DFT results

compound  system  method  zero-point energy [eV]  lowest harmonic wavenumber [cm-1]  highest harmonic wavenumber [cm-1]
gaseous TiCl(OH)2  name: chlorodihydroxotitanium  ωB97X-D3(BJ)  0.712  102  3998